DFT-HSE06 gives LuOs<sub>2</sub>Si<sub>2</sub> (space group I4/mmm) (remark: not checked against measurements) a resistivity–mean free path product for transport along a, constant-λ approximation of 15.1 ×10⁻¹⁶ Ω m², a ρλ along the c axis at constant λ of 9.90 ×10⁻¹⁶ Ω m² and a product of bulk resistivity and electron mean free path, averaged over current directions, with constant mean free path of 12.9 ×10⁻¹⁶ Ω m².

r²SCAN+rVV10//rev-vdW-DF2 gives RhI_ad → Rh_ad + I_ad on RhAl (110) (Al/Rh termination) (remark: this method puts whole depositions too far uphill) a surface reaction energy ΔE, each adsorbate in its own cell of 0.11 eV.

ωB97M-V/SMD//B3LYP-D4 gives the aqueous cleavage of the Si-H bond of Si(SiH3)(PH2)(OH)-H (a cluster model of silicon with phosphorus) by water (3 additional explicit water molecules, pure water, associative mechanism) (remark: this method missed its lab check) a ΔG(separated reactants → reactant complex) at 25 °C of 13.1 kJ/mol, a G(adduct intermediate) − G(separated reactants) at 25 °C of 83.2 kJ/mol, a Gibbs free energy ΔG at 25 °C of the second transition state, in which the Si–H bond breaks and hydrogen is transferred, referenced to infinitely separated reactants of 101.5 kJ/mol and a free energy of the product complex with respect to the isolated reactants at 25 °C of -63.6 kJ/mol.

rev-vdW-DF2 gives *CH<sub>3</sub>N(CH<sub>3</sub>)CH<sub>2</sub>CNCH<sub>3</sub> → *CH<sub>3</sub>NCCH<sub>2</sub> + *N(CH<sub>3</sub>)<sub>2</sub> on the Si-terminated (111) facet of CoSi<sub>2</sub> a C-N separation at the saddle point for the dissociating bond of 2.23 Å, a modulus of the imaginary harmonic frequency of the transition structure on a rigid slab of 295 cm-1, a Bader charge on the adsorbate in the transition state (net) of -1.49 e and a ZPE(TS) − ZPE(reactant state) of -0.11 eV.